{"formula": "SrCaAl4Pt2Pb2", "sg": "Amm2", "xc": "N12", "formation energy [eV per atom]": -0.50}